## orthorhombic ScNi3 (110) surface (Cmcm, No. 63)
r2SCAN results
surface formation energy: 1.99 J m-2

## orthorhombic ZrPtGa2 (010) surface (Cmcm, No. 63)
r2SCAN results
surface formation energy: 1.23 J m-2